CsKNO8I (space group I-4m2); PBEsol (remark: doubtful: it includes the strain energy of another functional's geometry); energy of mixing ΔE_mix (reference states: Cs2NO8I and K2NO8I, both in space group I-4m2): -2.008 meV/atom